r2SCAN predicts that a neutral Sc-on-Ge antisite in Sc3FeIn3Ge2 (space group P31m) (27-atom cell) has a density of states within about 0.4 eV of the Fermi level of 0.593 states/eV per atom.

r2SCAN+SOC gives the neutral W vacancy (site 3 of 3) in W7Mo5 (space group Cmmm, orthorhombic) (24-site supercell) a density of states within about 0.4 eV of the Fermi level of 0.541 states/eV per atom.

rev-vdW-DF2 gives Mg3ZnPt6Si2 (space group R3m, rhombohedral) a density of states within about 0.4 eV of the Fermi level of 0.257 states/eV per atom.

r2SCAN+SOC gives the neutral Pt vacancy in Pt4Ag5 (space group I4/mmm, tetragonal) (27-site supercell) a density of states within about 0.4 eV of the Fermi level of 0.588 states/eV per atom.